crystal, case, functional, remark, result
reaction Ru(dmbd)(CO)3* → Ru(CO)3* + dmbd* on Ru(10-15), "dmbd: 2,3-dimethylbutadiene", harmonic transition-state theory on r2SCAN+rVV10//rev-vdW-DF2, "the same calculation in rev-vdW-DF2 missed its lab check on barriers; the path may rise further; it probably has a faster way to split; only an estimate, as no saddle converged", "log10 of the forward rate constant in s⁻¹ (200 °C) 4.7; log10 of the forward rate constant in s⁻¹ (300 °C) 6.3; log10 of the forward rate constant in s⁻¹ (400 °C) 7.4; log10 of the backward rate constant in s⁻¹ (300 °C, per site at unit coverages) -12.2; log10 of the reaction probability per collision from the gas (300 °C) 0.0"
reaction (MeCp)* → cyclo[C(CH2)CHCHCHCH]* + H* on Rh(211), -, harmonic transition-state theory on RPBE//rev-vdW-DF2, -, "log10 of the forward rate constant in s⁻¹ (200 °C) 7.2; log10 of the forward rate constant in s⁻¹ (300 °C) 8.1; log10 of the forward rate constant in s⁻¹ (400 °C) 8.8; log10 of the backward rate constant in s⁻¹ (300 °C, per site at unit coverages) 7.2"
reaction Ti(N(CH3)2)2Cl2* + Al* → Ti(N(CH3)2)2Cl* + AlCl* on Al-terminated γ-TiAl(110), -, harmonic transition-state theory on rev-vdW-DF2, this method missed its lab check on barriers, "log10 of the forward rate constant in s⁻¹ (200 °C, per site at unit coverages) 8.4; log10 of the forward rate constant in s⁻¹ (300 °C, per site at unit coverages) 9.2; log10 of the forward rate constant in s⁻¹ (400 °C, per site at unit coverages) 9.7; log10 of the backward rate constant in s⁻¹ (300 °C, per site at unit coverages) 2.0"
reaction Ti(N(CH3)2)2Cl* → Ti(N(CH3)2)2* + Cl* on Si-terminated C49-TiSi2(021) (axes a < c < b), -, harmonic transition-state theory on RPBE//rev-vdW-DF2, -, "log10 of the forward rate constant in s⁻¹ (200 °C) 10.7; log10 of the forward rate constant in s⁻¹ (300 °C) 11.3; log10 of the forward rate constant in s⁻¹ (400 °C) 11.7; log10 of the backward rate constant in s⁻¹ (300 °C, per site at unit coverages) 9.4"
Ti(NH2)I2* dissociation into TiI2* and NH2* on the N/Ti-terminated TiN(100) surface, -, harmonic transition-state theory on RPBE//rev-vdW-DF2, -, "log10 of the forward rate constant in s⁻¹ (200 °C) -1.9; log10 of the forward rate constant in s⁻¹ (300 °C) 0.6; log10 of the forward rate constant in s⁻¹ (400 °C) 2.4; log10 of the backward rate constant in s⁻¹ (300 °C, per site at unit coverages) 9.7"
reaction Mo(NH2)(Cp)* + H* → Mo(NH2)* + CpH* on Mo/N-terminated β-Mo2N(001), -, harmonic transition-state theory on r2SCAN+rVV10//rev-vdW-DF2, "the same calculation in rev-vdW-DF2 missed its lab check on barriers; only an estimate, as no saddle converged", "log10 of the forward rate constant in s⁻¹ (200 °C, per site at unit coverages) -13.0; log10 of the forward rate constant in s⁻¹ (300 °C, per site at unit coverages) -8.5; log10 of the forward rate constant in s⁻¹ (400 °C, per site at unit coverages) -5.3; log10 of the backward rate constant in s⁻¹ (300 °C, per site at unit coverages) -0.7"
reaction AlCpCl2* → AlCl2* + (Cp)* on Al/Ir-terminated IrAl(110), -, harmonic transition-state theory on r2SCAN+rVV10//rev-vdW-DF2, the same calculation in rev-vdW-DF2 missed its lab check on barriers, "log10 of the forward rate constant in s⁻¹ (200 °C) 3.6; log10 of the forward rate constant in s⁻¹ (300 °C) 5.6; log10 of the forward rate constant in s⁻¹ (400 °C) 6.9; log10 of the backward rate constant in s⁻¹ (300 °C, per site at unit coverages) 7.1; log10 of the reaction probability per collision from the gas (300 °C) 0.0"
the reaction SiH3SiH* → SiH3* + SiH* on Si-terminated hexagonal MoSi2(10-11), -, harmonic transition-state theory on RPBE//rev-vdW-DF2, the surface itself rearranges; an earlier saddle may be higher, log10 of the forward rate constant in s⁻¹ (200 °C) 9.0; log10 of the forward rate constant in s⁻¹ (300 °C) 9.8; log10 of the forward rate constant in s⁻¹ (400 °C) 10.3
the reaction MoO(N(CH3)2)* → MoO* + N(CH3)2* on Mo(321), -, harmonic transition-state theory on optB88-vdW//rev-vdW-DF2, the same calculation in rev-vdW-DF2 missed its lab check on barriers, "log10 of the forward rate constant in s⁻¹ (200 °C) 6.6; log10 of the forward rate constant in s⁻¹ (300 °C) 7.7; log10 of the forward rate constant in s⁻¹ (400 °C) 8.5; log10 of the backward rate constant in s⁻¹ (300 °C, per site at unit coverages) 3.1"
C2H5(a) → CH3(a) + CH2(a) on the nickel (111) surface, -, harmonic transition-state theory on r2SCAN+rVV10//rev-vdW-DF2, the same calculation in rev-vdW-DF2 missed its lab check on barriers, "log10 of the forward rate constant in s⁻¹ (200 °C) 2.6; log10 of the forward rate constant in s⁻¹ (300 °C) 4.5; log10 of the forward rate constant in s⁻¹ (400 °C) 5.9; log10 of the backward rate constant in s⁻¹ (300 °C, per site at unit coverages) 4.0"
"CH3CHCH2* -> CH2CHCH2* + H* on RhSi(011) with the MnP structure, Si-terminated, in the b < a < c setting", -, harmonic transition-state theory on optB88-vdW//rev-vdW-DF2, the same calculation in rev-vdW-DF2 missed its lab check on barriers, "log10 of the forward rate constant in s⁻¹ (200 °C) 7.5; log10 of the forward rate constant in s⁻¹ (300 °C) 8.6; log10 of the forward rate constant in s⁻¹ (400 °C) 9.3; log10 of the backward rate constant in s⁻¹ (300 °C, per site at unit coverages) 7.7; log10 of the reaction probability per collision from the gas (300 °C) -0.9"
the reaction CH2NH2* → CH2* + NH2* on Al-terminated Al3Ti(110), -, harmonic transition-state theory on RPBE//rev-vdW-DF2, -, "log10 of the forward rate constant in s⁻¹ (200 °C) -0.5; log10 of the forward rate constant in s⁻¹ (300 °C) 2.0; log10 of the forward rate constant in s⁻¹ (400 °C) 3.8; log10 of the backward rate constant in s⁻¹ (300 °C, per site at unit coverages) -4.4"